reaction Ni(acac)2(g) + 21/5 chd(g) → Ni(s) + 21/5 C6H6(g) + 3 C2H4(g) + 4 CO(g) + 26/5 H2(g), acac: acetylacetonate, chd: 1,3-cyclohexadiene by ωB97M(2) with measured sublimation enthalpies (remark: the same calculation in ωB97M-V missed its lab check) → change in enthalpy on reaction, ΔH, at 298 K 4.21 eV
F-43m BP containing 6.7×10²⁰ cm⁻³ of O_P defects (1.56% of P sites), neutral dopant in a 3m configuration, repeated periodically, cell clamped at the dopant-free r2SCAN lattice, SO coupling ignored by TASK on r²SCAN geometries (remark: not checked against measurements) → doping-induced energy shift of the lowest sublevel of the split minority-spin conduction band minimum -0.043 eV, minority-spin CB edge spectral weight in the lowest split component 70 %, energy of the second-lowest minority-spin CBM-derived level relative to the undoped CBM 0.137 eV, spectral weight of the second-lowest CBM-derived level (minority spin) 22 %
hydroxylated α-Al2O3(0001), with 15.3 bridging OH per nm², C atom (in a molecule with no bond to the surface; bonded to 4 C; C-C 1.51 to 1.54 Å) of intact adsorbed 2,2,6,6-tetramethyl-3,5-heptanedione (enol), coverage 0.73 per nm² by r²SCAN+rVV10 → vertical offset Δz from the highest non-H atom of the pre-adsorption surface 4.1 Å
α-cristobalite SiO2(101) with a single-silanol surface concentration of 4.9 × 10¹⁴ cm⁻², reaction Y-O-H* + ZrCl4 → Y-O-ZrCl3* + HCl (next cycle's ligand exchange; following O-H* + YCp3 → O-Y(C5H5)2* + CpH and then O-Y(C5H5)2* + H2O → O-Y(C5H5)(OH)* + CpH and then O-Y(C5H5)(OH)* + H2O → O-Y(OH)2* + CpH; the grafted Y is bonded to three O and one OH of the surface), A_cell = 1.63 nm² by r²SCAN+rVV10 (remark: a surface group had already gained or lost an atom, unlike in the equation; the starting fragment isn't quite the equation's; charges from the smooth valence density) → q_Bader(reacting O) at the TS -1.29 e, q_Bader(reacting H) at the TS 0.61 e, q_Bader(reacting Zr) at the TS 2.46 e, q_Bader(reacting Cl) at the TS -0.70 e
amorphous In2O3, O atom (bonded to 4 In at 2.16 to 2.20 Å), quenched sample no. 6, free of defects by r²SCAN with semicore states (remark: such values missed their lab check; a learned potential made the glass) → ¹⁷O QCC (C_Q) 1.14 MHz
CH3CCH3(ads) → CH3CCH2(ads) + H(ads) on tetragonal MoSi2(110) (Mo/Si termination) by harmonic transition-state theory on RPBE//rev-vdW-DF2 → log₁₀ of the forward rate constant kf (s⁻¹) at 200 °C 7.2, log₁₀ of the forward rate constant kf (s⁻¹) at 300 °C 8.2, log₁₀ of the forward rate constant kf (s⁻¹) at 400 °C 8.9, log10 of the backward rate constant in site⁻¹ s⁻¹ at 300 °C and unit coverages 8.7
(0001) face of β-Si3N4 bearing 6.0 NH2 and 6.0 NH per 100 Å², reaction N-H* + N-Ta(NMe2)4* → (N)2Ta(NMe2)3* + HNMe2 (later ligand exchange; following N-H* + Ta(NMe2)5 → N-Ta(NMe2)4* + HNMe2; the grafted Ta is bonded to one NH of the surface), A_cell = 1.50 nm² by rev-vdW-DF2//r²SCAN+rVV10 (remark: not checked against measurements) → ΔE_rxn to the separated products at the best site found 0.52 eV
CH3CH2CHC(ads) → CH3CHCHC(ads) + H(ads) on Al/Cu-terminated η2-CuAl(001) in the b < c < a axis setting by RPBE//rev-vdW-DF2 → activation energy from the adsorbed reactant 1.23 eV
germanium(II) telluride [R3m], polar rhombohedral structure, in hydrostatic tension by r2SCAN → E_strain at 0.8% mean linear strain 1.4 meV/atom, E_strain at 2% mean linear strain 7.4 meV/atom, E_strain at 3% mean linear strain 14.9 meV/atom, E_strain at 3.5% mean linear strain 19.2 meV/atom, E_strain at 4% mean linear strain 23.5 meV/atom, E_strain at 4.4% mean linear strain 27.2 meV/atom
aqueous cleavage of the Si-O bond of Si-OH at a corner of the cage Si4O6, whose other corners bear H (a cluster model of SiO2) by HF2⁻, with 3 extra explicit water molecules and 1 M etchant, via an associative route other than the lowest route identified by PBE0-D3(BJ)/SMD//B3LYP-D4 (remark: this method missed its lab check) → overall free-energy barrier ΔG‡ (25 °C, largest climb from the reactants or any earlier minimum) 44.1 kJ mol⁻¹
ordered Mg0.5Zn0.5Se [P-4m2], Zr incorporated on the Mg sublattice, ordered alloy by DD-RSH-CAM → zero-phonon transition energy for hole capture by the q = +1 defect 1.88 eV, dFC (hole capture, initial charge state +1) 0.41 eV, average phonon energy ⟨ħω⟩ for hole trapping at a defect of charge +1 27 meV, lower limit of the Huang-Rhys parameter for hole capture at q = +1 15.0, classical energy barrier for hole capture by multiphonon emission at charge +1 1.34 eV, emission peak energy for radiative hole capture in charge state +1 1.47 eV
MgZn3Se4 [P-43m], Ga on Zn's site, an ordered alloy by r2SCAN (remark: this charge state isn't settled) → minimum Ga–Se interatomic distance in charge state 0 2.61 Å, off-center displacement of Ga (charge state 0) 0.02 Å
alpha-quartz germanium(IV) oxide [P3121], complex of Al incorporated on the Ge sublattice and N incorporated on the O sublattice, charge 0, spin 1, about C1 symmetry, nucleus: O with 1 Al at 1.71 Å and 1 Ge at 1.71 Å, 2.82 Å from the atom with the most spin by HSE06 → p-projected spin magnetization within the atom's PAW sphere 0.021 electrons
wurtzite ZnO [P63mc], Ir on Zn's site, charge +1, spin 1, about Cs symmetry, nucleus: Ir with 5 O at 2.01 to 2.14 Å, part of the defect and with the most spin by PBEsol on HSE06 geometries → net spin within the atom's Voronoi cell 1.244 electrons
c-elemental silicon, complex of substitutional Au and Cr in an interstitial position, ground-state structure at each charge state q by HSE06 (remark: the spin is unsure) → relaxation volume for q = +1, EF at the VBM 11.0 Å³, charge-state +1 relaxation volume, Fermi level pinned to the conduction band edge 8.2 Å³, strain derivative of the defect formation energy, dE_f/dε, for biaxial tension in the (001) plane, q = +1, EF at the VBM -85 meV/%, strain derivative of the defect formation energy for uniaxial stress along [110] (tensile strain positive), charge state +1, EF at the VBM, minimum over defect orientations -53 meV/%, maximum strain derivative of the defect formation energy over orientations, uniaxial tension along [110], charge state +1, Fermi level at the VBM -27 meV/%
Sc(MeCp)3 adsorbed on Al/Sc-terminated Al3Sc(111) precovered with 3.4 C2H5 per nm², 2.03 nm² cell by r²SCAN+rVV10//rev-vdW-DF2 (remark: the same calculation in rev-vdW-DF2 missed its lab check on clean surfaces; the surface itself rearranges; the layer rearranges into a higher form than its reference, and a lower one may exist) → adsorbate binding energy (negative = attractive) -0.67 eV, adsorption energy difference from the bare surface (positive if weaker) 0.97 eV